{"formula": "CH2CC* → CH2* + C2* on the Si-terminated (10-11) surface of hexagonal MoSi2", "xc": "harmonic transition-state theory on r2SCAN+rVV10//rev-vdW-DF2", "remark": "the same calculation in rev-vdW-DF2 missed its lab check on barriers; the surface itself rearranges; the barrier may be too low, as DFT didn't follow the whole path", "log10 of the forward rate coefficient in s⁻¹ at 200 °C": 3.2, "log10 of the forward rate coefficient in s⁻¹ at 300 °C": 4.9, "log10 of the forward rate coefficient in s⁻¹ at 400 °C": 6.1, "log10 of the reverse reaction rate per site in s⁻¹ at unit coverages and 300 °C": 5.0}
{"formula": "BH2Cl* → BHCl* + H* on Rh(111)", "xc": "harmonic transition-state theory on rev-vdW-DF2", "remark": "this method missed its lab check on barriers; no saddle was found on the path; further bonds break past the saddle", "log10 of the forward rate coefficient in s⁻¹ at 200 °C": 10.7, "log10 of the forward rate coefficient in s⁻¹ at 300 °C": 11.2, "log10 of the forward rate coefficient in s⁻¹ at 400 °C": 11.6, "log10 of the reactive sticking probability at 300 °C": 0.0}
{"formula": "CH3CHC(O)CCHCHC* + O* → CH3CC(O)CCHCHC* + OH* on Ir(111)", "xc": "harmonic transition-state theory on optB88-vdW//rev-vdW-DF2", "remark": "the same calculation in rev-vdW-DF2 missed its lab check on barriers", "log10 of the forward rate coefficient in s⁻¹ per surface site at 200 °C, for unit coverages of the reactants": 0.2, "log10 of the forward rate coefficient in s⁻¹ per surface site at 300 °C, for unit coverages of the reactants": 2.5, "log10 of the forward rate coefficient in s⁻¹ per surface site at 400 °C, for unit coverages of the reactants": 4.1, "log10 of the reverse reaction rate per site in s⁻¹ at unit coverages and 300 °C": 4.7}
{"formula": "dissociation of adsorbed SiHI into SiI* and H* on Si-terminated C54 TiSi2(111)", "xc": "harmonic transition-state theory on optB88-vdW//rev-vdW-DF2", "remark": "the same calculation in rev-vdW-DF2 missed its lab check on barriers", "log10 of the forward rate coefficient in s⁻¹ at 200 °C": 7.4, "log10 of the forward rate coefficient in s⁻¹ at 300 °C": 8.4, "log10 of the forward rate coefficient in s⁻¹ at 400 °C": 9.1, "log10 of the reverse reaction rate per site in s⁻¹ at unit coverages and 300 °C": 9.4}
{"formula": "reaction TiCpCl3* → TiCl3* + (Cp)* on Si-terminated TiSi(210) (axes b < c < a)", "xc": "harmonic transition-state theory on rev-vdW-DF2", "remark": "this method missed its lab check on barriers; DFT didn't follow the whole path", "log10 of the forward rate coefficient in s⁻¹ at 200 °C": 5.2, "log10 of the forward rate coefficient in s⁻¹ at 300 °C": 6.6, "log10 of the forward rate coefficient in s⁻¹ at 400 °C": 7.6, "log10 of the reverse reaction rate per site in s⁻¹ at unit coverages and 300 °C": 3.4, "log10 of the reactive sticking probability at 300 °C": 0.0}
{"formula": "reaction Mo((CH3)3CNH2)((CH3)3CN)N* → Mo((CH3)3CN)N* + (CH3)3CNH2* on Mo/N-terminated β-Mo2N(001)", "xc": "harmonic transition-state theory on r2SCAN+rVV10//rev-vdW-DF2", "remark": "the same calculation in rev-vdW-DF2 missed its lab check on barriers", "log10 of the forward rate coefficient in s⁻¹ at 200 °C": 2.5, "log10 of the forward rate coefficient in s⁻¹ at 300 °C": 4.5, "log10 of the forward rate coefficient in s⁻¹ at 400 °C": 5.9}
{"formula": "CH3C(a) → CH3(a) + C(a), CoAl(110), Al/Co termination", "xc": "harmonic transition-state theory on RPBE//rev-vdW-DF2", "log10 of the forward rate coefficient in s⁻¹ at 200 °C": -6.7, "log10 of the forward rate coefficient in s⁻¹ at 300 °C": -3.2, "log10 of the forward rate coefficient in s⁻¹ at 400 °C": -0.8}
{"formula": "splitting of adsorbed H2O into adsorbed OH and one hydrogen adatom on Si-terminated CoSi2(111) with silicon predeposited at an areal density of 16.1 atoms/nm²", "case": "1.12 nm² cell", "xc": "harmonic transition-state theory on r2SCAN+rVV10//rev-vdW-DF2", "remark": "the same calculation in rev-vdW-DF2 missed its lab check on clean surfaces' barriers", "log10 of the forward rate coefficient in s⁻¹ at 200 °C": 10.4, "log10 of the forward rate coefficient in s⁻¹ at 300 °C": 10.4, "log10 of the forward rate coefficient in s⁻¹ at 400 °C": 10.4, "log10 of the reverse reaction rate per site in s⁻¹ at unit coverages and 300 °C": -2.1, "log10 of the reactive sticking probability at 300 °C": -2.0}
{"formula": "cleavage of hydrogen from surface-bound CH3N, with CH2N and H both staying adsorbed, on TaSi2(10-12) terminated by silicon", "xc": "harmonic transition-state theory on r2SCAN+rVV10//rev-vdW-DF2", "remark": "the same calculation in rev-vdW-DF2 missed its lab check on barriers; the surface itself rearranges", "log10 of the forward rate coefficient in s⁻¹ at 200 °C": 3.2, "log10 of the forward rate coefficient in s⁻¹ at 300 °C": 4.9, "log10 of the forward rate coefficient in s⁻¹ at 400 °C": 6.1, "log10 of the reverse reaction rate per site in s⁻¹ at unit coverages and 300 °C": 7.1}
{"formula": "Al(CH3)3I* → Al(CH3)3* + I* on Mo(111)", "xc": "harmonic transition-state theory on RPBE//rev-vdW-DF2", "log10 of the forward rate coefficient in s⁻¹ at 200 °C": 9.6, "log10 of the forward rate coefficient in s⁻¹ at 300 °C": 10.1, "log10 of the forward rate coefficient in s⁻¹ at 400 °C": 10.4, "log10 of the reverse reaction rate per site in s⁻¹ at unit coverages and 300 °C": -6.2}
{"formula": "reaction dmpd* → CH3C(CH2)CHC(CH2)CH2* + H* on Ru(10-15)", "case": "dmpd: 2,4-dimethylpentadienyl", "xc": "harmonic transition-state theory on RPBE//rev-vdW-DF2", "log10 of the forward rate coefficient in s⁻¹ at 200 °C": 4.6, "log10 of the forward rate coefficient in s⁻¹ at 300 °C": 6.0, "log10 of the forward rate coefficient in s⁻¹ at 400 °C": 7.1, "log10 of the reverse reaction rate per site in s⁻¹ at unit coverages and 300 °C": 5.5}
{"formula": "surface dissociation step Rh(CH2CHCH2)2* + * → Rh(CH2CHCH2)(CH2CHCH)* + H* on Al/Rh-terminated RhAl(110)", "xc": "harmonic transition-state theory on rev-vdW-DF2", "remark": "this method missed its lab check on barriers", "log10 of the forward rate coefficient in s⁻¹ at 200 °C": 9.4, "log10 of the forward rate coefficient in s⁻¹ at 300 °C": 10.1, "log10 of the forward rate coefficient in s⁻¹ at 400 °C": 10.6, "log10 of the reverse reaction rate per site in s⁻¹ at unit coverages and 300 °C": 4.7}
{"formula": "WO(OH)* → WO2* + H* on W(110)", "xc": "harmonic transition-state theory on optB88-vdW//rev-vdW-DF2", "remark": "the same calculation in rev-vdW-DF2 missed its lab check on barriers", "log10 of the forward rate coefficient in s⁻¹ at 200 °C": 7.1, "log10 of the forward rate coefficient in s⁻¹ at 300 °C": 8.2, "log10 of the forward rate coefficient in s⁻¹ at 400 °C": 8.9, "log10 of the reverse reaction rate per site in s⁻¹ at unit coverages and 300 °C": 1.1}
{"formula": "H atom transfer from adsorbed C2H5 to the Si-terminated (112) surface of tetragonal WSi2, leaving C2H4*", "xc": "harmonic transition-state theory on r2SCAN+rVV10//rev-vdW-DF2", "remark": "the same calculation in rev-vdW-DF2 missed its lab check on barriers", "log10 of the forward rate coefficient in s⁻¹ at 200 °C": -7.0, "log10 of the forward rate coefficient in s⁻¹ at 300 °C": -3.5, "log10 of the forward rate coefficient in s⁻¹ at 400 °C": -1.1, "log10 of the reverse reaction rate per site in s⁻¹ at unit coverages and 300 °C": -2.1}
{"formula": "the reaction CHC(C)NH2* → CC(C)NH2* + H* on Co(0001)", "xc": "harmonic transition-state theory on RPBE//rev-vdW-DF2", "log10 of the forward rate coefficient in s⁻¹ at 200 °C": 6.4, "log10 of the forward rate coefficient in s⁻¹ at 300 °C": 7.6, "log10 of the forward rate coefficient in s⁻¹ at 400 °C": 8.5, "log10 of the reverse reaction rate per site in s⁻¹ at unit coverages and 300 °C": 8.4}
{"formula": "AlH(N(CH3)2)(a) → AlH(a) + N(CH3)2(a) on mixed Al/Ni-terminated NiAl (110)", "xc": "harmonic transition-state theory on rev-vdW-DF2", "remark": "this method missed its lab check on barriers", "log10 of the forward rate coefficient in s⁻¹ at 200 °C": 2.1, "log10 of the forward rate coefficient in s⁻¹ at 300 °C": 3.9, "log10 of the forward rate coefficient in s⁻¹ at 400 °C": 5.2, "log10 of the reverse reaction rate per site in s⁻¹ at unit coverages and 300 °C": 10.3}
{"formula": "the reaction CH3CHCH* → CH2CHCH* + H* on Si-terminated PtSi(011) (axes b < a < c)", "xc": "harmonic transition-state theory on rev-vdW-DF2", "remark": "this method missed its lab check on barriers", "log10 of the forward rate coefficient in s⁻¹ at 200 °C": 4.5, "log10 of the forward rate coefficient in s⁻¹ at 300 °C": 5.8, "log10 of the forward rate coefficient in s⁻¹ at 400 °C": 6.7, "log10 of the reverse reaction rate per site in s⁻¹ at unit coverages and 300 °C": 0.6}
{"formula": "reaction Sc(CH3CH(CH2)CH3)Cp2* → ScCp2* + CH3CH(CH2)CH3* on Al/Sc-terminated Al3Sc(111)", "xc": "harmonic transition-state theory on r2SCAN+rVV10//rev-vdW-DF2", "remark": "the same calculation in rev-vdW-DF2 missed its lab check on barriers; a pose with a barely broken bond is lower", "log10 of the forward rate coefficient in s⁻¹ at 200 °C": 10.9, "log10 of the forward rate coefficient in s⁻¹ at 300 °C": 11.4, "log10 of the forward rate coefficient in s⁻¹ at 400 °C": 11.7}
{"formula": "reaction Hdmap* → dmap* + H* on Ni(111)", "case": "Hdmap: 1-dimethylamino-2-propanol, dmap: 1-dimethylamino-2-propoxide", "xc": "harmonic transition-state theory on r2SCAN+rVV10//rev-vdW-DF2", "remark": "the same calculation in rev-vdW-DF2 missed its lab check on barriers", "log10 of the forward rate coefficient in s⁻¹ at 200 °C": 8.2, "log10 of the forward rate coefficient in s⁻¹ at 300 °C": 8.9, "log10 of the forward rate coefficient in s⁻¹ at 400 °C": 9.4, "log10 of the reverse reaction rate per site in s⁻¹ at unit coverages and 300 °C": -1.4, "log10 of the reactive sticking probability at 300 °C": 0.0}
{"formula": "surface dissociation step CHCHCHCHCH* + * → CHCHCHCCH* + H* on Co/Si-terminated CoSi(100)", "xc": "harmonic transition-state theory on RPBE//rev-vdW-DF2", "log10 of the forward rate coefficient in s⁻¹ at 200 °C": 4.1, "log10 of the forward rate coefficient in s⁻¹ at 300 °C": 5.6, "log10 of the forward rate coefficient in s⁻¹ at 400 °C": 6.8, "log10 of the reverse reaction rate per site in s⁻¹ at unit coverages and 300 °C": 12.1}
{"formula": "surface decomposition of Al(C2H5)Cl* to Al(C2H5)* + Cl* on the Al termination of θ-CuAl2(001)", "xc": "harmonic transition-state theory on RPBE//rev-vdW-DF2", "log10 of the forward rate coefficient in s⁻¹ at 200 °C": 9.5, "log10 of the forward rate coefficient in s⁻¹ at 300 °C": 10.1, "log10 of the forward rate coefficient in s⁻¹ at 400 °C": 10.6, "log10 of the reverse reaction rate per site in s⁻¹ at unit coverages and 300 °C": 10.8}
{"formula": "reaction Hf(HN(CH3)2)(N(CH3)2)(NH)* → Hf(N(CH3)2)(NH)* + HN(CH3)2* on Hf/N-terminated HfN(100)", "xc": "harmonic transition-state theory on r2SCAN+rVV10//rev-vdW-DF2", "remark": "the same calculation in rev-vdW-DF2 missed its lab check on barriers; the program warned about an electronic state", "log10 of the forward rate coefficient in s⁻¹ at 200 °C": 4.4, "log10 of the forward rate coefficient in s⁻¹ at 300 °C": 6.0, "log10 of the forward rate coefficient in s⁻¹ at 400 °C": 7.1, "log10 of the reverse reaction rate per site in s⁻¹ at unit coverages and 300 °C": 5.5}
{"formula": "the reaction Si2* → 2 Si* on Al-terminated Al3Ti(110)", "xc": "harmonic transition-state theory on RPBE//rev-vdW-DF2", "log10 of the forward rate coefficient in s⁻¹ at 200 °C": 10.2, "log10 of the forward rate coefficient in s⁻¹ at 300 °C": 10.7, "log10 of the forward rate coefficient in s⁻¹ at 400 °C": 11.0, "log10 of the reverse reaction rate per site in s⁻¹ at unit coverages and 300 °C": 7.9}
{"formula": "reaction of Al(N(CH3)2)3* with TaF5* to form Al(N(CH3)2)3F* and TaF4* on Al-terminated Al3Ta(110)", "xc": "harmonic transition-state theory on r2SCAN+rVV10//rev-vdW-DF2", "remark": "the same calculation in rev-vdW-DF2 missed its lab check on barriers; the barrier may be too low, as DFT didn't follow the whole path", "log10 of the forward rate coefficient in s⁻¹ per surface site at 200 °C, for unit coverages of the reactants": 4.0, "log10 of the forward rate coefficient in s⁻¹ per surface site at 300 °C, for unit coverages of the reactants": 5.7, "log10 of the forward rate coefficient in s⁻¹ per surface site at 400 °C, for unit coverages of the reactants": 6.8, "log10 of the reverse reaction rate per site in s⁻¹ at unit coverages and 300 °C": 6.9}
{"formula": "cleavage of hydrogen from surface-bound SiH2F, with SiHF and H both staying adsorbed, on Mo3Si(110) terminated by silicon", "xc": "harmonic transition-state theory on RPBE//rev-vdW-DF2", "log10 of the forward rate coefficient in s⁻¹ at 200 °C": 11.1, "log10 of the forward rate coefficient in s⁻¹ at 300 °C": 11.5, "log10 of the forward rate coefficient in s⁻¹ at 400 °C": 11.8}
{"formula": "OSiO_ad → SiO_ad + O_ad on δ-Ni2Si (100) (Ni-terminated, axes b < a < c)", "xc": "harmonic transition-state theory on RPBE//rev-vdW-DF2", "log10 of the forward rate coefficient in s⁻¹ at 200 °C": 4.8, "log10 of the forward rate coefficient in s⁻¹ at 300 °C": 6.2, "log10 of the forward rate coefficient in s⁻¹ at 400 °C": 7.2, "log10 of the reverse reaction rate per site in s⁻¹ at unit coverages and 300 °C": 9.9}
{"formula": "reaction Ti(HN(CH3)2)N* → TiN* + HN(CH3)2* on N/Ti-terminated TiN(100)", "xc": "harmonic transition-state theory on r2SCAN+rVV10//rev-vdW-DF2", "remark": "the same calculation in rev-vdW-DF2 missed its lab check on barriers", "log10 of the forward rate coefficient in s⁻¹ at 200 °C": 5.2, "log10 of the forward rate coefficient in s⁻¹ at 300 °C": 6.4, "log10 of the forward rate coefficient in s⁻¹ at 400 °C": 7.2, "log10 of the reverse reaction rate per site in s⁻¹ at unit coverages and 300 °C": 9.9}